DFT results

Task: estimate the r2SCAN+U shifted to the HSE06 gap result for Ba₃Ce₂O₆ (C2/m, no. 12).
Answer: RI (589 nm, ⊥ bc plane) 1.88, index of refraction for b-polarized light (589 nm) 2.03 and index of refraction along c at a wavelength of 589 nm 2.07

Task: estimate the r2SCAN+rVV10 shifted to the HSE06 gap result for K₂Sc₂PaS₆ (C2/m, no. 12).
Answer: index of refraction for b-polarized light (589 nm) 2.08, refractive index n along [100] at λ = 589 nm 2.09 and refractive index at 589 nm normal to the ab plane 2.10

Q: What does r2SCAN+rVV10 shifted to the HSE06 gap give for Ca5Al2Sb6 (Pbam)?
A: The refractive index n along [100] at λ = 589 nm is 3.98, the index of refraction for b-polarized light (589 nm) is 3.98 and the index of refraction along c at a wavelength of 589 nm is 3.93.

Q: What does r2SCAN+U shifted to the HSE06 gap give for BaSrLaWO₆ (P1̄, no. 2)?
A: The RI at 589 nm (8° from the c axis) is 1.92, the RI at 589 nm (vibration direction 41° from a) is 2.05 and the refractive index at 589 nm in a direction 42° from the b axis is 2.08.

Q: What does r2SCAN+rVV10 shifted to the HSE06 gap give for Rb2SnCl2F2 (I4/mmm)?
A: The RI at 589 nm (polarization ⊥ c) is 1.82 and the index of refraction along c at a wavelength of 589 nm is 1.92.

Task: estimate the r2SCAN shifted to the HSE06 gap result for YAg3Sc2S6 (C2/m).
Answer: index of refraction for b-polarized light (589 nm) 2.66, RI at 589 nm (6° from the c axis) 2.71 and refractive index nearly perpendicular to (100) at a wavelength of 589 nm 2.83

Q: What does r2SCAN+rVV10 shifted to the HSE06 gap give for Mg(ClO4)2·4H2O (C2/m)?
A: The RI at 589 nm (vibration direction 11° from a) is 1.50, the RI at 589 nm (11° from the c axis) is 1.52 and the index of refraction for b-polarized light (589 nm) is 1.54.

Q: What does r2SCAN shifted to the HSE06 gap give for AgHg₂PdF₈ (P2/m, no. 10)?
A: The RI at 589 nm (38° from the c axis) is 2.10, the RI at 589 nm (vibration direction 39° from a) is 2.21 and the index of refraction for b-polarized light (589 nm) is 2.41.